Simulation summary

Formula  Space group  Method  Remark  Enthalpy of mixing ΔH_mix from the Cm end members Hf2SnSSe5 and Hf2SnSTe5 [meV per atom]
Hf2SSe4SnTe  P1, #1  rev-vdW-DF2  doubtful: it includes the strain energy of another functional's geometry  3.596